Calculated properties

crystal	symmetry	case	method	remark	electron capture barrier from Marcus theory (initial charge state +2) [eV]
monoclinic ZrO2	P21/c	interstitial C, net spin 0 μB at charge +2 and 1 μB at charge +1	r²SCAN	one charge is never the lowest (negative U); such barriers missed their lab check, and real ones can be far lower	0.00